First-principles data

| compound | space group | theory | result |
|---|---|---|---|
| MgZr5 | R-3m | r2SCAN | density 5.79 g/cm³; energy above competing phases 50 meV/atom; cohesive energy 4.98 eV/atom; states at Fermi level 1.12 per eV per atom |
| TlBeF4 | P-3 | r2SCAN | density 5.46 g/cm³; energy above competing phases 31 meV/atom; cohesive energy 4.30 eV/atom |